Computed values

Within PBEsol, ordered Mg₀.₂₅Hg₀.₇₅Te₀.₂₅Se₀.₇₅ (Cm, #8) is found to have a mean atomic volume of 29.5 Å^3/atom. Within r2SCAN+rVV10, HfSeTe (P3̄m1, #164) is found to have a mean atomic volume of 27.9 Å^3/atom. Within mBEEF, MoRuIrO₆ (P3m1, #156) (-1% equibiaxial strain in (0001)) is found to have a mean atomic volume of 9.6 Å^3/atom. YPd2Al (P63/mmc) (at 12 GPa) was studied in PET-OMAD-S (machine-learned potential), where its mean atomic volume equals 16.7 Å^3/atom. MgYScPt2 (I-4m2) (+1% biaxial strain in the (001) plane) was studied in PET-OMat-S (machine-learned potential), where its mean atomic volume equals 21.2 Å^3/atom. ordered Si₀.₅Ge₀.₂₅Sn₀.₂₅ (Cm, #8) was studied in LDA, where its mean atomic volume equals 24.0 Å^3/atom. K₂ThPbSeS₃ (Pm, #6) was studied in SevenNet-0 (machine-learned potential), where its mean atomic volume equals 30.1 Å^3/atom. Within TM, ordered MgHf₀.₅Zr₁.₅In₃ (I4mm, #107) is found to have a mean atomic volume of 21.5 Å^3/atom.